ordered Ga0.5Al1.5O3 in Cm | r²SCAN (on a learned potential's structures, which DFT didn't relax again where its forces were small, with any size correction from that potential's own relaxations) | interstitial Cu migration barrier along the lowest-energy path: 0.13 eV
CO5Sm2 in Pbcn | r²SCAN (on a learned potential's structures, which DFT didn't relax again where its forces were small, with any size correction from that potential's own relaxations) | interstitial Cu migration barrier along the lowest-energy path: 0.77 eV